First-principles data

At the SevenNet-l3i5 (machine-learned potential) level, α-Bi2O3 (space group P21/c) (+1.5% biaxial strain in the (001) plane) shows an E(ε) − E(0) of 1.968 meV per atom and a mean in-plane stress σ∥ (positive = tensile) of 1.174 GPa.

At the MACE-MPA-0 (machine-learned potential) level, Sn4CSi3 (space group Amm2) (remark: without LO-TO splitting) shows a top zone-centre optical mode of 414 1/cm.

At the r2SCAN level, CsScH2P2O8 (space group P21/c) (+4.5% uniaxial strain along [100]) shows an E(ε) − E(0) of 7.304 meV per atom and a σ_uniaxial (tensile > 0) of 4.143 GPa.

According to SevenNet-l3i5 (machine-learned potential), Li2CrI4 (space group C2/m) has a bulk modulus B0 of 15 GPa.

According to PBEsol, Ta2RhAuCo2Cd2 (space group P-4m2) (+1% biaxial strain in the (110) plane) has an out-of-plane strain normal to (110) of -0.888 %.

According to r2SCAN, Sr2IrPtGa4 (space group Amm2) (+1.5% biaxial strain in the (001) plane, other dimensions held) has an electronic DOS in a window of about ±0.2 eV centered on the Fermi energy of 0.406 states/eV per atom, an E(ε) − E(0) of 5.162 meV per atom and a mean in-plane stress σ∥ (positive = tensile) of 2.750 GPa.

According to HSE06+D3, thiourea (CH4N2S) (space group Pnma) (at 6 GPa) has a maximum first-shell bond length around carbon of 1.322 Å and a volumetric change of -23.35 %.

At the optB88-vdW level, Al2GeSe (space group I-42d) shows a volume of 24.9 Å³/atom.

At the PBEsol level, Ba3Hf2S7 (space group I4/mmm) (+3.6% shear strain between [110] and [001]) shows a calculated min. direct gap of 0.747 eV.

At the MACE-MPA-0 (machine-learned potential) level, In5Ga2SbN8 (space group P3m1) (remark: without LO-TO splitting) shows a top zone-centre optical mode of 613 1/cm.

At the r2SCAN level, MoCu3S4 (space group Ima2) shows a mass density of 4.589 g/cm³, a mean distance to the closest neighbouring atom of 2.229 Å, an a-axis lattice constant of 6.891 Å, a lattice parameter b of 7.770 Å and a unit-cell edge length c of 11.21 Å.

According to BEEF-vdW, Ag4Al5 (space group P-1) has an electronic DOS in a window of about ±0.2 eV centered on the Fermi energy of 0.312 states/eV per atom.

At the PBEsol level, TiV2Ge2 (space group P4/mbm) shows a volume of 14.2 Å³/atom.

According to LDA, Al2CuAgO4 (space group P-6m2) has a calculated min. direct gap of 1.936 eV.

At the r2SCAN+rVV10 level, AgPbOBr (space group P4/nmm) shows a formation energy of -0.86 eV/atom.

According to PBEsol+SOC, PuNi5 (space group P6/mmm) (+0.5% biaxial strain in the (0001) plane) has an electronic DOS in a window of about ±0.2 eV centered on the Fermi energy of 1.819 states/eV per atom, a largest single-site spin moment (m_max) of 4.329 Bohr magnetons and a maximum on-site orbital magnetic moment (absolute value) of 3.088 Bohr magnetons.